Calculated properties

At the PBE level, Si4C3Ge [P-43m] shows a lattice parameter a of 4.685 Å, a D_calc of 3.569 g/cm³ and an average distance from each atom to its closest neighbor of 2.004 Å.
At the PBEsol level, ordered Hf0.25Zr0.5Ti0.25N [Cmme] shows a D_calc of 8.674 g/cm³, an average distance from each atom to its closest neighbor of 2.207 Å, a lattice parameter a of 6.319 Å, a lattice parameter b of 8.933 Å and a lattice constant c of 6.305 Å.
At the AM05 level, TiSiO4 [F-43m] shows a bulk modulus B of 116 GPa.
At the r²SCAN level, L10 PdNi shows a net magnetization of 0.60 Bohr magnetons per atom.
According to PBE, Au2BiSbSe4 [Cc] has a heat of formation of -0.18 eV/atom.
At the PBE+U level, Sr2CaMn3O9 [Fmm2] shows a mean atomic volume of 11.4 Å³/atom.
At the PBEsol level, ordered Mg0.5Zn0.5O [P3m1] (ε_[0001] = -3%, uniaxial) shows a frequency of the lowest Γ-point optical mode (negative values denote imaginary frequencies) of 136.1 cm⁻¹.
According to PBEsol, InGa3P4 [R3m] has a frequency of the lowest Γ-point optical mode (negative values denote imaginary frequencies) of 49.92 cm⁻¹.